crystal & space group & system & method & mean atomic volume [Å³ per atom] \\
\hline
Sr6TeS4Se & C2/m & - & DFT-HSE06 & 29.7 \\
Zn4P6N12S & I-43m & -1.5% uniaxial strain along [111] & PET-OMAD-S+D3(BJ) (machine-learned potential) & 11.6 \\